Computed values

amorphous In-Ga-Zn-O (In:Ga:Zn = 2:1:3), Ga atom (with a share of the trapped electrons; neighbours O at 1.87, 1.90 and 1.93 Å; nearest metal Zn at 2.69 Å; 1.65 Å from the defect) at an O vacancy (charge 0; the missing O was bonded to 1 In, 1 Ga and 1 Zn; nearest metals Ga at 1.7 Å, Zn at 1.7 Å, In at 2.2 Å, In at 3.0 Å and Zn at 3.3 Å); r²SCAN ΔSCF (remark: not checked against measurements; a learned potential made the glass); Ga 2p chemical shift in binding energy, referenced to the average of all Ga sites in the defect-free film -0.59 eV
bare monoclinic HfO2(001), B atom (bonded to 4 H and B; 1.8 Å above the adsorbate-free surface's top heavy atom) of intact adsorbed B2H6, coverage 0.95 per nm²; HSE06 ΔSCF on r²SCAN+rVV10 geometries (remark: not checked against measurements; the surface is metastable, as it has a lower form; at best metastable, as a reacted form is lower; a bond of the surface opens); B 1s XPS chemical shift referenced to the B atom bonded to B and 4 H in the free B2H6 molecule -0.35 eV
hydrogen-terminated silicon (110) with one Si-H bond per top-layer atom, etch step (*Si)(*SiH)SiCl2 + HCl(g) → (*Si)SiCl3 + *SiH2 (HCl breaking the Si-Si chain bond; once the site has reacted with 1 HCl), supercell cross-section 1.25 nm²; transition-state theory on HSE06-D3(BJ)//r²SCAN+rVV10 with a ωB97M-V cluster correction (remark: r2SCAN+rVV10 missed its lab check on barriers); log₁₀[k(25 °C)/s⁻¹] for reaction from the adsorbed complex -19.8; log₁₀[k(250 °C)/s⁻¹] for reaction from the adsorbed complex -6.3
bare Pt(111), surface Pt atom (bonded to 9 Pt, and to N of the adsorbate; level with the adsorbate-free surface's top heavy atom; one of 3 alike) beside the adsorbed product of the step N2H4 → NHNH2* + H* (N2H4 dissociates at a bond to H), coverage 0.94 per nm²; PBEsol ΔSCF on r²SCAN+rVV10 geometries (remark: the program warned about the relaxation's electronic state; the product may have lower forms); Pt 4f7/2 binding energy (referenced to the Fermi level, calibrated to one measured line) 71.30 eV; Pt 4f7/2 core-level shift with respect to the substrate line 0.24 eV
α-Al2O3 [R-3c], C on O's site next to a vacancy of O, charge -1, C1 symmetry; r²SCAN; mean separation of the defect's carbon atom from 4 neighbouring aluminum atoms 1.877 Å; total spin magnetic moment 1 Bohr magnetons
amorphous Ga-Zn oxide (Ga:Zn = 1:5), O atom (bonded to 4 Zn; 3.78 Å from the defect) (the higher in coupling of 2 such) at interstitial H (charge -1; as a hydroxyl; nearest metals Zn at 2.3 Å, Zn at 2.4 Å, Zn at 2.6 Å, Ga at 2.6 Å and Zn at 2.6 Å); LAK on r²SCAN geometries (remark: such values missed their lab check; a learned potential made the glass; metals trap two of the electrons, and in HSE06 such forms are almost never as stable as charge +1; includes a lasting rearrangement of the glass); nuclear quadrupole coupling constant C_Q of ¹⁷O 1.97 MHz
SiH3Cl* on CO-precovered Si-terminated t-MoSi2(112) (9.7 CO per nm²), cell cross-section 1.24 nm^2; rev-vdW-DF2 (remark: the surface itself rearranges; the layer rearranges into a lower form than its reference; an adsorbed state may be short-lived; the layer has a lower arrangement that the search missed; may include a further rebuilding of the surface); adsorbate net charge from Bader charge analysis 0.05 e; ΔΦ (after minus before adsorption) -0.57 eV; largest harmonic frequency of the adsorbed species 2226 cm⁻¹
reaction HCOOH* → COOH* + H* on Rh(111) precovered with 1.3 hfac per nm², 1.57 nm² cell, hfac: hexafluoroacetylacetonate; harmonic transition-state theory on r²SCAN+rVV10//rev-vdW-DF2 (remark: the same calculation in rev-vdW-DF2 missed its lab check on clean surfaces' barriers; any barrier to entering the layer is left out; the slab's lower magnetic state isn't used); log₁₀ of the reaction probability per gas-surface collision at 300 °C, without blocking by the layer 0.0